ruthenium cluster (n = 5) on a bare monoclinic-phase WO3(001) substrate, unreacted with the surface by r²SCAN+rVV10 (remark: this method missed its lab check; an atom lies within the surface; the flat form isn't level) => flat-lying to heaped or upright conversion energy -1.13 eV